crystal & system & functional & remark & result \\
\hline
cubic zinc-blende Al0.67Sc0.33N with 2.08% of the cations substituted by Y & relaxed lattice parameters and positions (zero stress), one Al31Sc16YN48 SQS, no configurational averaging & r²SCAN+rVV10 & - & effective coordination number of Al 4.0; average bond distance of Al to its bonded neighbors 1.913 Å; effective coordination number of Sc 4.0; average bond distance of Sc to its bonded neighbors 2.075 Å; effective coordination number of Y 4.0; average bond distance of Y to its bonded neighbors 2.191 Å \\
HfO2 with the monoclinic P21/c structure, Al acceptors on 6.25% of the cation sublattice, O-site vacancies (1.56%) providing charge compensation & epitaxial constraint: polar phase (001), biaxial strain -2%, orientation of lowest energy for this phase, 1 SQS, Hf30Al2O63 & r²SCAN+rVV10 & - & effective coordination number of Al 5.3; average bond distance of Al to its bonded neighbors 1.924 Å; effective coordination number of Hf 6.5; average bond distance of Hf to its bonded neighbors 2.103 Å; effective coordination number of O 3.3; average bond distance of O to its bonded neighbors 2.091 Å \\
w-AlN:Cr with Cr at 4.17% of cation sites & relaxed lattice parameters and positions (zero stress), one Al46Cr2N48 SQS, no configurational averaging & r²SCAN+rVV10 & - & effective coordination number of Al 4.0; average bond distance of Al to its bonded neighbors 1.890 Å; effective coordination number of Cr 4.0; average bond distance of Cr to its bonded neighbors 1.966 Å; effective coordination number of N 4.0; average bond distance of N to its bonded neighbors 1.892 Å \\
ZrO2 with the monoclinic P21/c structure, Al acceptors on 6.25% of the cation sublattice, O-site vacancies (1.56%) providing charge compensation & epitaxial constraint: polar phase (001), biaxial strain +3%, orientation of lowest energy for this phase, 1 SQS, Zr30Al2O63 & r²SCAN+rVV10 & - & effective coordination number of Al 5.0; average bond distance of Al to its bonded neighbors 1.914 Å; effective coordination number of Zr 6.4; average bond distance of Zr to its bonded neighbors 2.136 Å; effective coordination number of O 3.2; average bond distance of O to its bonded neighbors 2.122 Å \\
(Ca, Hf)-codoped w-AlN with Ca on 8.33% and Hf on 8.33% of cation sites & (0001) film, biaxial strain ε = 0%, one quasi-random cation arrangement in an Al40Ca4Hf4N48 cell & r²SCAN+rVV10 & - & effective coordination number of Al 3.9; average bond distance of Al to its bonded neighbors 1.901 Å; effective coordination number of Ca 4.0; average bond distance of Ca to its bonded neighbors 2.249 Å; effective coordination number of Hf 4.1; average bond distance of Hf to its bonded neighbors 2.051 Å \\
tetragonal (P42/nmc) Hf0.5Zr0.5O2 co-doped with Al on 12.5% and Si on 6.25% of the cation sites, with compensating vacancies on 3.12% of the O sites & relaxed lattice parameters and positions (zero stress), one Hf13Zr13Al4Si2O62 SQS, no configurational averaging & r²SCAN+rVV10 & the tetragonal cell is distorted, and is tetragonal only on average & effective coordination number of Al 4.6; average bond distance of Al to its bonded neighbors 1.844 Å; effective coordination number of Hf 6.4; average bond distance of Hf to its bonded neighbors 2.121 Å; effective coordination number of Zr 6.3; average bond distance of Zr to its bonded neighbors 2.128 Å \\
perovskite SmAlO3 & stress-free, space group Pnma & r²SCAN+rVV10 & not checked against measurements & effective coordination number of Al 6; Δr_max(Al) from the ideal site 0.00 Å; Δr_max(O) from the ideal site 0.35 Å \\
w-AlN:Y with Y at 33.3% of cation sites & (0001) film, biaxial strain ε = +2%, one quasi-random cation arrangement in an Al32Y16N48 cell & r²SCAN+rVV10 & - & effective coordination number of Al 3.9; average bond distance of Al to its bonded neighbors 1.936 Å; effective coordination number of Y 4.2; average bond distance of Y to its bonded neighbors 2.250 Å; effective coordination number of N 3.4; average bond distance of N to its bonded neighbors 1.985 Å \\
wurtzite AlN with Zn on 16.7% of the cation sites and Hf on 16.7% of the cation sites & (0001) film at -2% biaxial strain, one quasi-random Al32Zn8Hf8N48 cell & r²SCAN+rVV10 & - & effective coordination number of Al 3.9; average bond distance of Al to its bonded neighbors 1.882 Å; effective coordination number of Zn 3.9; average bond distance of Zn to its bonded neighbors 2.017 Å; effective coordination number of Hf 3.9; average bond distance of Hf to its bonded neighbors 2.027 Å \\
w-AlN:In with In at 8.33% of cation sites & (0001) film, biaxial strain ε = +3%, one quasi-random cation arrangement in an Al44In4N48 cell & r²SCAN+rVV10 & - & effective coordination number of Al 4.0; average bond distance of Al to its bonded neighbors 1.923 Å; effective coordination number of In 4.0; average bond distance of In to its bonded neighbors 2.138 Å; effective coordination number of N 3.9; average bond distance of N to its bonded neighbors 1.931 Å \\
wurtzite Al0.75Sc0.25N with Mg on 4.17% of the cation sites and Si on 4.17% of the cation sites & stress-free, one quasi-random Al32Sc12Si2Mg2N48 cell & r²SCAN+rVV10 & - & effective coordination number of Al 4.0; average bond distance of Al to its bonded neighbors 1.900 Å; effective coordination number of Si 4.0; average bond distance of Si to its bonded neighbors 1.779 Å; effective coordination number of Sc 4.0; average bond distance of Sc to its bonded neighbors 2.074 Å \\
w-AlN:Lu with Lu at 16.7% of cation sites & (0001) film, biaxial strain ε = -2%, one quasi-random cation arrangement in an Al40Lu8N48 cell & r²SCAN+rVV10 & - & effective coordination number of Al 4.0; average bond distance of Al to its bonded neighbors 1.887 Å; effective coordination number of Lu 4.0; average bond distance of Lu to its bonded neighbors 2.130 Å; effective coordination number of N 3.8; average bond distance of N to its bonded neighbors 1.905 Å \\
Al0.67Sc0.33N with 16.7% cation-site B doping in the layered-hexagonal (h-BN-type) phase, layers held planar & wz (0001) in-plane lattice, ε∥ = 0%, 1 SQS, Al24Sc16B8N48 & r²SCAN+rVV10 & - & effective coordination number of Al 3.5; average bond distance of Al to its bonded neighbors 1.870 Å; effective coordination number of Sc 4.2; average bond distance of Sc to its bonded neighbors 2.073 Å; effective coordination number of B 2.6; average bond distance of B to its bonded neighbors 1.446 Å \\
Al,Ce-codoped polar orthorhombic (Pca2_1) Hf0.5Zr0.5O2 with Al on 12.5% and Ce on 6.25% of the cation sites and compensating vacancies on 3.12% of the O sites & relaxed lattice parameters and positions (zero stress), one Hf13Zr13Al4Ce2O62 SQS, no configurational averaging & r²SCAN+rVV10 & - & effective coordination number of Al 5.2; average bond distance of Al to its bonded neighbors 1.914 Å; effective coordination number of Hf 6.4; average bond distance of Hf to its bonded neighbors 2.117 Å; effective coordination number of Zr 6.4; average bond distance of Zr to its bonded neighbors 2.131 Å \\
(Zn, Sn)-codoped w-AlN with Zn on 8.33% and Sn on 8.33% of cation sites & relaxed lattice parameters and positions (zero stress), one Al40Zn4Sn4N48 SQS, no configurational averaging & r²SCAN+rVV10 & - & effective coordination number of Al 4.0; average bond distance of Al to its bonded neighbors 1.893 Å; effective coordination number of Zn 4.0; average bond distance of Zn to its bonded neighbors 2.030 Å; effective coordination number of Sn 4.0; average bond distance of Sn to its bonded neighbors 2.042 Å \\
AlN with 8.33% cation-site Ga doping in the layered-hexagonal (h-BN-type) phase, layers held planar & relaxed lattice parameters and positions (zero stress), one Al44Ga4N48 SQS, no configurational averaging & r²SCAN+rVV10 & - & effective coordination number of Al 4.6; average bond distance of Al to its bonded neighbors 1.945 Å; effective coordination number of Ga 4.6; average bond distance of Ga to its bonded neighbors 1.986 Å; effective coordination number of N 4.6; average bond distance of N to its bonded neighbors 1.948 Å \\
cubic zinc-blende Al0.67Sc0.33N with 2.08% of the cations substituted by Lu & relaxed lattice parameters and positions (zero stress), one Al31Sc16LuN48 SQS, no configurational averaging & r²SCAN+rVV10 & - & effective coordination number of Al 4.0; average bond distance of Al to its bonded neighbors 1.913 Å; effective coordination number of Sc 4.0; average bond distance of Sc to its bonded neighbors 2.074 Å; effective coordination number of Lu 4.0; average bond distance of Lu to its bonded neighbors 2.138 Å \\
w-Al0.75Sc0.25N:Ga with Ga at 8.33% of cation sites & (0001) film, biaxial strain ε = +3%, one quasi-random cation arrangement in an Al32Sc12Ga4N48 cell & r²SCAN+rVV10 & - & effective coordination number of Al 4.0; average bond distance of Al to its bonded neighbors 1.924 Å; effective coordination number of Ga 4.0; average bond distance of Ga to its bonded neighbors 1.977 Å; effective coordination number of Sc 4.1; average bond distance of Sc to its bonded neighbors 2.107 Å \\
Hf-substituted wurtzite Al0.75Sc0.25N (cation-site fraction 6.25%) with compensating cation vacancies (cation-site fraction 2.08%) & (0001) film, biaxial strain ε = 0%, one quasi-random cation arrangement in an Al32Sc12Hf3N48 cell & r²SCAN+rVV10 & - & effective coordination number of Al 4.0; average bond distance of Al to its bonded neighbors 1.902 Å; effective coordination number of Sc 4.0; average bond distance of Sc to its bonded neighbors 2.086 Å; effective coordination number of Hf 4.5; average bond distance of Hf to its bonded neighbors 2.086 Å \\
w-Al0.75Sc0.25N:La with La at 8.33% of cation sites & (0001) film, biaxial strain ε = -1%, one quasi-random cation arrangement in an Al32Sc12La4N48 cell & r²SCAN+rVV10 & - & effective coordination number of Al 4.0; average bond distance of Al to its bonded neighbors 1.905 Å; effective coordination number of La 4.0; average bond distance of La to its bonded neighbors 2.314 Å; effective coordination number of Sc 3.9; average bond distance of Sc to its bonded neighbors 2.084 Å \\
wurtzite AlN with In on 16.7% of the cation sites & (0001) film at 0% biaxial strain, one quasi-random Al40In8N48 cell & r²SCAN+rVV10 & - & effective coordination number of Al 4.0; average bond distance of Al to its bonded neighbors 1.900 Å; effective coordination number of In 4.0; average bond distance of In to its bonded neighbors 2.115 Å; effective coordination number of N 3.8; average bond distance of N to its bonded neighbors 1.918 Å \\
(Al, Ta) co-doped rutile TiO2 with 1 Al and 1 Ta on Ti sites in 8 formula units & lowest-energy arrangement considered, (101) film with in-plane lattice parameters fixed to those of IrO2, SG P1 & r²SCAN+rVV10 & not checked against measurements; for one orientation of the dopants & effective coordination number of Al 6; Δr_max(Al) from the ideal site 0.01 Å; average length of the bonds to tantalum 1.971 Å; shortest Ta bond length 1.957 Å; effective coordination number of Ta 6; Δr_max(Ta) from the ideal site 0.03 Å \\
layered hexagonal (held flat) AlN with Y on 16.7% of the cation sites & stress-free, one quasi-random Al40Y8N48 cell & r²SCAN+rVV10 & - & effective coordination number of Al 4.3; average bond distance of Al to its bonded neighbors 1.958 Å; effective coordination number of Y 4.8; average bond distance of Y to its bonded neighbors 2.215 Å; effective coordination number of N 4.1; average bond distance of N to its bonded neighbors 1.979 Å \\
NaCl-type Al0.75Sc0.25N with Ge on 18.8% of cation sites, compensated by 6.25% cation-site vacancies & relaxed lattice parameters and positions (zero stress), one Al24Sc12Ge9N48 SQS, no configurational averaging & r²SCAN+rVV10 & - & effective coordination number of Al 5.6; average bond distance of Al to its bonded neighbors 2.046 Å; effective coordination number of Sc 5.8; average bond distance of Sc to its bonded neighbors 2.168 Å; effective coordination number of Ge 5.3; average bond distance of Ge to its bonded neighbors 1.994 Å \\
(Li, Si)-codoped w-AlN with Li on 12.5% and Si on 25% of cation sites & relaxed lattice parameters and positions (zero stress), one Al30Si12Li6N48 SQS, no configurational averaging & r²SCAN+rVV10 & - & effective coordination number of Al 3.8; average bond distance of Al to its bonded neighbors 1.872 Å; effective coordination number of Li 3.9; average bond distance of Li to its bonded neighbors 1.982 Å; effective coordination number of Si 3.8; average bond distance of Si to its bonded neighbors 1.765 Å \\
hexagonal Al0.75Sc0.25N (layered, basal planes fixed flat) with site occupancies of 8.33% Hf (cation) and 8.33% C (anion) & relaxed lattice parameters and positions (zero stress), one Al32Sc12Hf4C4N44 SQS, no configurational averaging & r²SCAN+rVV10 & - & effective coordination number of Al 4.4; average bond distance of Al to its bonded neighbors 1.980 Å; effective coordination number of Hf 4.8; average bond distance of Hf to its bonded neighbors 2.105 Å; effective coordination number of Sc 4.8; average bond distance of Sc to its bonded neighbors 2.120 Å \\
AlN with 33.3% cation-site Sc doping in the layered-hexagonal (h-BN-type) phase, layers held planar & wz (0001) in-plane lattice, ε∥ = -3%, 1 SQS, Al32Sc16N48 & r²SCAN+rVV10 & - & effective coordination number of Al 3.1; average bond distance of Al to its bonded neighbors 1.782 Å; effective coordination number of Sc 3.9; average bond distance of Sc to its bonded neighbors 1.986 Å; effective coordination number of N 3.1; average bond distance of N to its bonded neighbors 1.827 Å \\
layered hexagonal (held flat) Al0.67Sc0.33N with P on 8.33% of the anion sites & relaxed lattice parameters and positions (zero stress), one Al32Sc16P4N44 SQS, no configurational averaging & r²SCAN+rVV10 & - & effective coordination number of Al 4.0; average bond distance of Al to its bonded neighbors 1.968 Å; effective coordination number of Sc 4.5; average bond distance of Sc to its bonded neighbors 2.143 Å; effective coordination number of N 4.2; average bond distance of N to its bonded neighbors 2.004 Å \\
(Mg, Ti)-codoped w-Al0.75Sc0.25N with Mg on 8.33% and Ti on 8.33% of cation sites & relaxed lattice parameters and positions (zero stress), one Al28Sc12Ti4Mg4N48 SQS, no configurational averaging & r²SCAN+rVV10 & - & effective coordination number of Al 3.9; average bond distance of Al to its bonded neighbors 1.901 Å; effective coordination number of Ti 4.0; average bond distance of Ti to its bonded neighbors 1.924 Å; effective coordination number of Sc 4.0; average bond distance of Sc to its bonded neighbors 2.081 Å \\
anatase cell of 8 TiO2 units with 1 Al and 1 V occupying Ti positions & lowest-energy config. found, stress σ = 0, s.g. P2 & r²SCAN+rVV10 & not checked against measurements & effective coordination number of Al 5.9; Δr_max(Al) from the ideal site 0.06 Å; average length of the bonds to vanadium 1.863 Å; shortest V bond length 1.796 Å; effective coordination number of V 5.8; Δr_max(V) from the ideal site 0.11 Å \\
w-Al0.75Sc0.25N:Ga with Ga at 33.3% of cation sites & relaxed lattice parameters and positions (zero stress), one Al20Ga16Sc12N48 SQS, no configurational averaging & r²SCAN+rVV10 & - & effective coordination number of Al 4.0; average bond distance of Al to its bonded neighbors 1.901 Å; effective coordination number of Ga 4.0; average bond distance of Ga to its bonded neighbors 1.956 Å; effective coordination number of Sc 4.0; average bond distance of Sc to its bonded neighbors 2.073 Å \\
tetragonal (P42/nmc) HfO2 co-doped with Al on 6.25% and Ti on 3.12% of the cation sites, with compensating vacancies on 1.56% of the O sites & relaxed lattice parameters and positions (zero stress), one Hf29Al2TiO63 SQS, no configurational averaging & r²SCAN+rVV10 & the tetragonal cell is distorted, and is tetragonal only on average & effective coordination number of Al 4.1; average bond distance of Al to its bonded neighbors 1.794 Å; effective coordination number of Hf 6.6; average bond distance of Hf to its bonded neighbors 2.129 Å; effective coordination number of Ti 5.1; average bond distance of Ti to its bonded neighbors 1.922 Å \\